Calculated properties

We ran HSE06-D3//r2SCAN+rVV10 on atomic Cl adsorbed on α-cristobalite SiO2(101) with 4.9 OCH3 per nm² (coverage 0.61 per nm², reacted: CH3Cl (with CH3 from the surface, unbound)) (remark: not checked against measurements; other products may be lower) and found that its reactive adsorption energy E_ads vs. gas-phase adsorbate (more negative = stronger binding) is -0.86 eV.
When SiCl2 adsorbed on bare α-Al2O3(0001) (coverage 0.73 per nm², reacted: split into Si (on O) and 2 × Cl (on Al), 2 Si-Cl bonds opened) is calculated with RPBE-D3//r2SCAN+rVV10 (remark: not checked against measurements), the reactive adsorption energy E_ads vs. gas-phase adsorbate (more negative = stronger binding) is -3.81 eV.
When Sn(NMe2)4 adsorbed on W(110), with half a layer of O in threefold hollows (2×1) (coverage 0.88 per nm², reacted: split into SnC6H18N3 (on W) and C2H6N (on W), 1 Sn-N bond opened) is calculated with vdW-DF2 (remark: not checked against measurements; other products may be lower), the reactive adsorption energy E_ads vs. gas-phase adsorbate (more negative = stronger binding) is -2.07 eV.
When Mo(110) with adsorbed Br₂ and no other surface species or termination layer (coverage 0.89 per nm², reacted: split into 2 × Br (on Mo), 1 Br-Br bond opened) is calculated with r2SCAN+rVV10 (remark: this method missed its lab check), the reactive adsorption energy E_ads vs. gas-phase adsorbate (more negative = stronger binding) is -6.13 eV.
We ran rev-vdW-DF2//r2SCAN+rVV10 on SiMe3Cl adsorbed on fluorinated monoclinic HfO2(001), with 7.6 bridging F per nm² (coverage 0.95 per nm², reacted: split into SiC3H9 (on O) and Cl (on Hf), 1 Si-Cl bond opened) (remark: not checked against measurements; one of several forms of this termination; the surface is metastable, as it has a lower form; other products may be lower) and found that its reactive adsorption energy E_ads vs. gas-phase adsorbate (more negative = stronger binding) is -1.11 eV.
When InMe3 adsorbed on fluorinated monoclinic ZrO2(-111), with 18.0 F per nm² (coverage 0.75 per nm², reacted: split into InC2H6 (on F) and CH3 (on Zr), 1 In-C bond opened) is calculated with RPBE-D3//r2SCAN+rVV10 (remark: not checked against measurements; the surface is metastable, as it has a lower form; other products may be lower), the reactive adsorption energy E_ads vs. gas-phase adsorbate (more negative = stronger binding) is -0.75 eV.
When SiH₂Cl₂ on bare, buckled-dimer Si₀.₅Ge₀.₅(100) with p(2×2) periodicity (coverage 0.82 per nm², reacted: split into SiH2Cl (on Ge) and Cl (on Si), 1 Si-Cl bond opened) is calculated with HSE06-D3//r2SCAN+rVV10 (remark: the same calculation in r2SCAN+rVV10 missed its lab check; one random arrangement of the alloy; other products may be lower), the reactive adsorption energy E_ads vs. gas-phase adsorbate (more negative = stronger binding) is -2.20 eV.
We ran RPBE-D3//r2SCAN+rVV10 on atomic N adsorbed on AlN(0001) where three quarters of the top Al atoms bear NH₂ and one quarter bear NH₃ (coverage 1.00 per nm², reacted: N2H2 (with NH2 from the surface, on Al)) (remark: not checked against measurements; the slab has an unscreened polarization field; other products may be lower) and found that its reactive adsorption energy E_ads vs. gas-phase adsorbate (more negative = stronger binding) is -2.61 eV.
When Hf(NEtMe)4 adsorbed on Si(100)-(2×1), with one OH and one H on each dimer, and every OH on the same side of the row (coverage 0.42 per nm², reacted: HfC12H33N4 (with H from the surface, on O)) is calculated with HSE06-D3//r2SCAN+rVV10 (remark: not checked against measurements; other products may be lower), the reactive adsorption energy E_ads vs. gas-phase adsorbate (more negative = stronger binding) is -2.50 eV.
We ran ωB97M-V//r2SCAN+rVV10 on adsorbed SiCl₄ on clean anatase-TiO₂(101) (coverage 0.86 per nm², reacted: split into SiCl3 (on O and Ti) and Cl (on Ti), 1 Si-Cl bond opened) (remark: not checked against measurements; other products may be lower) and found that its reactive adsorption energy E_ads vs. gas-phase adsorbate (more negative = stronger binding) is -1.67 eV.
We ran rev-vdW-DF2//r2SCAN+rVV10 on atomic Cl adsorbed on GaN(0001), with H on three in four of the top Ga atoms (coverage 0.95 per nm², reacted: on 1 Ga, H2 came loose from the slab, and in the surface 2 Ga-H bonds opened and 1 H-H bond formed) (remark: not checked against measurements; the slab has an unscreened polarization field; other products may be lower) and found that its reactive adsorption energy E_ads vs. gas-phase adsorbate (more negative = stronger binding) is -2.44 eV.
When Cu(111) with adsorbed SnH₄ and no other surface species or termination layer (coverage 1.14 per nm², reacted: split into SnH2 (on Cu) and 2 × H (on Cu), 2 Sn-H bonds opened) is calculated with rev-vdW-DF2 (remark: the same calculation in r2SCAN+rVV10 missed its lab check), the reactive adsorption energy E_ads vs. gas-phase adsorbate (more negative = stronger binding) is -1.52 eV.
When InMe3 adsorbed on bare Ge(100), with buckled dimers (p(2×2)) (coverage 0.78 per nm², reacted: split into InC2H6 (on Ge) and CH3 (on Ge), 1 In-C bond opened) is calculated with HSE06-D3//r2SCAN+rVV10 (remark: the same calculation in r2SCAN+rVV10 missed its lab check), the reactive adsorption energy E_ads vs. gas-phase adsorbate (more negative = stronger binding) is -2.59 eV.
We ran vdW-DF2 on tBuCOOH adsorbed on bare θ-TaN(0001), ending in Ta (coverage 1.12 per nm², reacted: split into C5H9 (on Ta), O (on Ta) and OH (on Ta), 2 C-O bonds opened) (remark: the same calculation in r2SCAN+rVV10 missed its lab check; the surface is metastable, as it has a lower form; other products may be lower) and found that its reactive adsorption energy E_ads vs. gas-phase adsorbate (more negative = stronger binding) is -7.25 eV.
When dicobalt hexacarbonyl tert-butylacetylene adsorbed on bare RuAl(110) (coverage 1.00 per nm², reacted: split into Co2C10H9O4 (on Al and Ru), 2 × CO (on Ru) and H (on Ru), 1 C-H and 2 Co-C bonds opened) is calculated with vdW-DF2 (remark: the same calculation in r2SCAN+rVV10 missed its lab check; other products may be lower), the reactive adsorption energy E_ads vs. gas-phase adsorbate (more negative = stronger binding) is -4.38 eV.
We ran r2SCAN+rVV10 on BCl3 adsorbed on bare rutile SnO2(110) (coverage 0.78 per nm², reacted: split into BCl2 (on O and Sn) and Cl (on Sn), 1 B-Cl bond opened) (remark: not checked against measurements; depends on the slab's thickness; other products may be lower) and found that its reactive adsorption energy E_ads vs. gas-phase adsorbate (more negative = stronger binding) is -3.21 eV.
We ran r2SCAN+rVV10 on HCOOH/TiN(100), clean surface (coverage 0.86 per nm², reacted: split into CHO2 (on Ti) and H (on N), 1 O-H bond opened) (remark: this method missed its lab check; other products may be lower) and found that its reactive adsorption energy E_ads vs. gas-phase adsorbate (more negative = stronger binding) is -1.88 eV.
When Ir(111) with adsorbed SiH₄ and no other surface species or termination layer (coverage 0.98 per nm², reacted: split into SiH (on Ir) and 3 × H (on Ir), 3 Si-H bonds opened) is calculated with r2SCAN+rVV10 (remark: this method missed its lab check), the reactive adsorption energy E_ads vs. gas-phase adsorbate (more negative = stronger binding) is -3.65 eV.
We ran HSE06-D3//r2SCAN+rVV10 on SiCl4 adsorbed on hydroxylated wurtzite ZnO(10-10), with 3.0 terminal OH, 3.0 bridging OH and 3.0 H2O per nm² (coverage 0.75 per nm², reacted: split into SiOHCl3 (with OH from the surface, unbound) and Cl (on Zn), 1 Si-Cl bond opened) (remark: not checked against measurements; other products may be lower) and found that its reactive adsorption energy E_ads vs. gas-phase adsorbate (more negative = stronger binding) is -1.82 eV.
When HCl adsorbed on hydroxylated β-Ga2O3(010), with 5.8 terminal OH and 5.8 bridging OH per nm² (coverage 0.73 per nm², reacted: split into Cl (on Ga) and H (on O), 1 Cl-H bond opened) is calculated with rev-vdW-DF2//r2SCAN+rVV10 (remark: not checked against measurements; other products may be lower), the reactive adsorption energy E_ads vs. gas-phase adsorbate (more negative = stronger binding) is -1.25 eV.
We ran vdW-DF2 on CH₂F₂ on unpassivated NiSi(010) in Pnma notation (short axis = b) (coverage 0.89 per nm², reacted: split into CH2F (on Si) and F (on Si), 1 C-F bond opened) (remark: not checked against measurements; the thin slab distorts; the surface is metastable, as it has a lower form; other products may be lower) and found that its reactive adsorption energy E_ads vs. gas-phase adsorbate (more negative = stronger binding) is -2.47 eV.
When Cr(CO)₆/(2×2)-O/Ru(0001) with a quarter monolayer of hcp-site O (coverage 0.99 per nm², reacted: split into CrC5O5 (on Ru) and CO (on Ru), 1 Cr-C bond opened) is calculated with vdW-DF2 (remark: not checked against measurements; other products may be lower), the reactive adsorption energy E_ads vs. gas-phase adsorbate (more negative = stronger binding) is -1.08 eV.
When AsH3 adsorbed on bare bixbyite Y2O3(111) (coverage 0.52 per nm², reacted: split into AsH2 (on Y) and H (on O), 1 As-H bond opened) is calculated with r2SCAN+rVV10 (remark: not checked against measurements; other products may be lower), the reactive adsorption energy E_ads vs. gas-phase adsorbate (more negative = stronger binding) is -1.89 eV.
When the clean (0001) surface of cobalt with adsorbed chlorotrimethylsilane (coverage 1.19 per nm², reacted: split into SiC2H6 (on Co), CH3 (on Co) and Cl (on Co), 1 Si-C and 1 Si-Cl bonds opened) is calculated with vdW-DF2 (remark: the same calculation in r2SCAN+rVV10 missed its lab check; other products may be lower), the reactive adsorption energy E_ads vs. gas-phase adsorbate (more negative = stronger binding) is -0.07 eV.